Task: estimate the r2SCAN result for RbLiGaF₆ (Imma, #74).
Answer: saturation magnetisation μ_0M_s 0.093 T and spin polarization P at the Fermi energy -100 %

Task: estimate the HSE06 result for Gd3Sc2S7 (Cm).
Answer: calculated energy band gap 0.00 eV